RPBE at r2SCAN's lattice gives the complex formed by substitutional Be on the In site and substitutional S on the P site in zinc-blende indium phosphide (C3v-symmetric defect, net charge 0) a ⟨d(Be–P)⟩ (defect Be, 3 neighbors, 64-site cell, 1 k-point) of 2.232 Å.